Simulation summary

Measurements on Ge3N4 (phase not stated) find a density of 5.24 g/cm³ (298 K). According to r2SCAN meta-GGA, β-Ge₃N₄ has a mass per unit volume of 5.24 g/cc, an energy above the lowest-energy combination of other phases of -129 meV atom⁻¹ and an E_coh per atom of 4.52 eV/atom. At the r2SCAN meta-GGA level, YZr₄O₉ in #1 (remark: the magnetic order is undecided) shows a maximum local magnetic moment of 0.16 μB, a magnetisation μ0M of 0.07 T and an energy of the lowest non-ferromagnetic order relative to the ferromagnetic state of 0.0 meV per magnetic atom.